First-principles data

CaMgMnBi2 (P-3m1)
functional: r2SCAN
formation energy: -0.6 eV/atom

BiBO2F2 (P21)
functional: HSE06
atomic volume: 12 A^3/atom

Pb2OF2 (P42/nmc)
functional: HSE06
calculated electronic band gap: 3.8 eV

CrUO6 (C2/c)
functional: r2SCAN+U
atomic volume: 18 A^3/atom

CeRe2B6 (Immm)
functional: r2SCAN
atomic volume: 10 A^3/atom

CdCrF4 (P21/c), share: 40
functional: PBE0 with 40% exact exchange
band gap calculated using PBE0 with 40% Hartree–Fock exchange: 4.61 eV

NiVO3 (R-3)
functional: HSE06
calculated smallest valence-to-conduction band separation at the same k-point: 2.64 eV

WF3 (C2/m)
functional: r2SCAN+U+rVV10
largest atomic magnetic moment: 1.37 μB
net magnetization: 0.00 T
E(lowest non-FM order) − E(FM): -416 meV per magnetic atom

LuRhS3 (Pnma)
functional: HSE06
calculated electronic band gap: 1.0 eV

Cr3Te4 (C2/m)
functional: PBE
net magnetic moment μ: 1.4 μB per atom
lab value: saturation moment per atom = 0.857 μB (approximate, printed per Cr atom)

epsilon-Fe2N-type W2C
functional: r2SCAN
net magnetic moment μ: 0.0 μB per atom

KCuZrTe3 (Cmcm)
functional: r2SCAN
density ρ: 5.35 g/cm³
energy above the convex hull of competing phases: -41 meV/atom
E_coh per atom: 3.83 eV/atom
density of states at the Fermi level: 0.04 per eV per atom

Ta3AlC2 (P63/mmc)
functional: r2SCAN
bulk modulus B_0: 238 GPa

NiAs-type CoS (P63/mmc)
functional: PBE
formation energy: -0.3 eV/atom
lab value: formation enthalpy = -80.8 kJ/mol (298 K)

YCo2Ni (R-3m)
functional: r2SCAN
density ρ: 7.65 g/cm³
energy above the convex hull of competing phases: 32 meV/atom
E_coh per atom: 4.73 eV/atom
density of states at the Fermi level: 0.50 per eV per atom

Ruddlesden-Popper K3Mn2F7, element: K
functional: r2SCAN+U
calculated E_g (K fully extracted): 1.14 eV

Na3Ca2WO6 (C2/m)
functional: r2SCAN+U
calculated electronic band gap: 1.9 eV

RbRuIO6 (Imma)
functional: r2SCAN
atomic volume: 14 A^3/atom

low-temperature LiGaSi2O6 clinopyroxene
functional: r2SCAN
density ρ: 3.77 g/cm³
energy above the convex hull of competing phases: 12 meV/atom
E_coh per atom: 5.79 eV/atom

LiPd5Zn4 (P4/mmm)
functional: r2SCAN
atomic volume: 14 A^3/atom

Na3Lu2Cl9 (P1)
functional: HSE06
calculated electronic band gap: 6.6 eV

(SCl2)(SCl3)2(SO4) (C2)
functional: PBE+D3
density ρ: 2.04 g/cm³

Cu3MoO6 (P1), compare: mixture
functional: RPBE against the same mixture
RPBE energy relative to the mixture of competing phases: 84 meV/atom

Cu2SiTe3 (Cc)
functional: r2SCAN
net magnetic moment μ: 0.0 μB per atom

RbNiWCl6 (Pmc21)
functional: r2SCAN+U+rVV10
net magnetic moment μ: 0.0 μB per atom

Lu2Rh6B (Fm-3m)
functional: r2SCAN
formation energy: -0.8 eV/atom

KSrIr4Si4 (P4/mmm)
functional: r2SCAN
density ρ: 8.85 g/cm³
energy above the convex hull of competing phases: 8 meV/atom
E_coh per atom: 5.75 eV/atom
density of states at the Fermi level: 0.22 per eV per atom

KAs4O6(N3) (P6/mmm)
functional: r2SCAN+rVV10
formation energy: -1.0 eV/atom

Ta2CN (R-3m), compare: mixture
functional: PBE
PBE-optimized volume: 11.10 A^3/atom
ΔE_f (PBE): -0.772 eV/atom

CuMnVO4 (Cmcm)
functional: r2SCAN
density ρ: 4.86 g/cm³
energy above the convex hull of competing phases: 30 meV/atom
E_coh per atom: 5.29 eV/atom

Cs2AgCuBr5 (P4/mmm)
functional: r2SCAN+rVV10
density ρ: 4.66 g/cm³
energy above the convex hull of competing phases: 15 meV/atom
E_coh per atom: 2.97 eV/atom
density of states at the Fermi level: 0.14 per eV per atom

AuI2Br (P-1)
functional: r2SCAN+D4
magnitude of the lattice energy: 144.5 kJ mol⁻¹